DFT results

| compound | space group | system | functional | result |
|---|---|---|---|---|
| γ-Mg2GeO4 | - | substitutional C on the O site, 1 out of 32 | DFT-PBEsol | substitution energy 8.09 eV |
| ZrRuPdGa | I-4m2 | (100) slab, 4.2 Å thick film | DFT-HSE06 | workfunction 3.91 eV |